Simulation summary

NaAlGe (P4/nmm, tetragonal) by GGA-PBEsol (remark: doubtful: it includes the strain energy of another functional's geometry) → E_f -0.19 eV/atom